Calculated properties

Hf5Si (R32), on the lattice of Ti5Si by DFT (r2SCAN) => lowest Γ-point phonon frequency excluding acoustic modes (imaginary reported as negative) 84.85 1/cm
In4BAs2PSb2 (Cm), -2.4% biaxial strain in the (001) plane, other dimensions held by hybrid DFT (HSE06) => calculated min. direct gap 0.574 eV, strain energy per atom 14.56 meV atom⁻¹, half-trace of the in-plane stress tensor (compression negative) -3.838 GPa
B4N3P (P3m1) by PET-OMat-S (machine-learned potential) => C44 216.9 GPa, Poisson's ratio (Voigt–Reuss–Hill average) 0.323, calculated Vickers hardness (empirical relation) 15.74 GPa
MgCdHg2Te4 (P3m1) by Hartree-Fock => calculated min. direct gap 6.518 eV
NaCaLaBr6 (P3), -0.75% biaxial strain in the (11-20) plane by DFT (r2SCAN) => lowest Γ-point phonon frequency excluding acoustic modes (imaginary reported as negative) 49.21 1/cm, orientationally averaged electronic relative permittivity εr,∞ 3.831, orientationally averaged refractive index in the long-wavelength limit 1.957
LuHfGe4 (Pm) by hybrid DFT (HSE06) => formation energy per atom -0.56 eV atom⁻¹
VSSe (P3m1) by HISS => largest single-site spin moment (m_max) 1.396 Bohr magnetons
Y2Zn4AlGa3 (C222) by DFT (PBEsol) => DOS near EF (about ±0.2 eV) 0.221 states/eV per atom
HfPtS3Se (Cm) by rVV10 (remark: doubtful: it relaxed to a cell whose proportions differ from the given one's by over 8%) => cell volume per atom 22.0 A^3/atom
Sc6In2GaS3 (C2/m) by hybrid DFT (HSE06) => aggregate compressional wave velocity VP 5.763 km/s, polycrystalline transverse sound velocity 3.318 km/s, Debye temperature from elastic wave velocities 402.6 K
SiSn (I212121) by DFT (r2SCAN) => mass per unit volume 4.540 g/cc, mean nearest-neighbour distance 2.505 Å, unit-cell edge length a 5.982 Å, lattice parameter b 5.992 Å, c 11.98 Å, mean distance d_avg of the 2 nearest atoms from the Sn site 2.612 Å
PH4Br (P4/nmm), +3% shear strain between [100] and [001] by MACE-MPA-0+D3(BJ) (machine-learned potential) => lowest Γ-point phonon frequency excluding acoustic modes (imaginary reported as negative) 69.93 1/cm
RhIn2 (Fm-3m) by WC => formation energy per atom -0.26 eV atom⁻¹
BaSb (C2/m) by DFT (PBEsol) => mass per unit volume 5.641 g/cc, mean nearest-neighbour distance 3.155 Å, unit-cell edge length a 12.40 Å, lattice parameter b 4.780 Å, c 5.223 Å, lattice angle β of the conventional cell 99.85 degrees
Au2SnCuIn2 (C2) by MACE-MPA-0 (machine-learned potential) => lowest Γ-point phonon frequency excluding acoustic modes (imaginary reported as negative) 28.40 1/cm
CaMgLaAg (F-43m) by DFT (PBEsol) => DOS near EF (about ±0.2 eV) 0.800 states/eV per atom, ⟨vF⟩ 3.434 10⁵ m/s, shear modulus (VRH average) 19.02 GPa, Young's modulus (Voigt–Reuss–Hill average) 49.33 GPa, C11 57.67 GPa, C12 31.98 GPa
ZrV2N3 (R32), on the lattice of ZrNb2N3 by optB88-vdW => DOS near EF (about ±0.4 eV) 0.504 states/eV per atom, spin polarisation near the Fermi level -10.47 %, largest single-site spin moment (m_max) 1.198 Bohr magnetons
Ga5PAs4 (R3m) by DFT (r2SCAN) => cell volume per atom 22.2 A^3/atom
CsRb2MgBr5 (Immm), +0.75% biaxial strain in the (100) plane by DFT (PBEsol) => lowest Γ-point phonon frequency excluding acoustic modes (imaginary reported as negative) 34.47 1/cm, orientationally averaged electronic relative permittivity εr,∞ 2.871, orientationally averaged refractive index in the long-wavelength limit 1.694
Cu2ScInS3Te (P1) by DFT (r2SCAN) => mean Sc–neighbor distance (4 nearest neighbors) 2.564 Å
RbKAu2SeS (Amm2), -1% biaxial strain in the (001) plane by PET-MAD-S 1.6 (machine-learned potential) => strain energy per atom 0.571 meV atom⁻¹, half-trace of the in-plane stress tensor (compression negative) -0.300 GPa
Y2Te3 (Fddd) by hybrid DFT (HSE06) (remark: without LO-TO splitting) => top zone-centre optical mode 190 1/cm
LiTiIrSn (F-43m) by DFT (r2SCAN) => cell volume per atom 15.4 A^3/atom
SrCu2GeP (I4mm) by DFT (r2SCAN) => formation energy per atom -0.54 eV atom⁻¹